Within r2SCAN, a neutral B_i center in Cu2CaSr2 (No. 127) (30-atom cell) is found to have a D(E) averaged from about 0.4 eV below to about 0.4 eV above E_F of 0.648 states/eV per atom.
Within SOGGA, the (11-20) surface of In4P3As (No. 156) (10.5 Å film) is found to have an EA of 4.01 eV.